Within DFT-PBE, Y2Rh2CoSn5 in Cmc21 is found to have a maximum atom-resolved spin moment of 0.000 μ_B.